DFT results

MoF6 on CO/Mo(110) at a precoverage of 10.7 CO/nm² (in-plane cell area 1.12 nm²) was studied in rev-vdW-DF2 (remark: this method missed its lab check on clean surfaces), where its ΔE_ads (negative for stable adsorption) equals -0.21 eV and its change in adsorption energy relative to the clean surface (positive = weaker binding) equals 2.39 eV.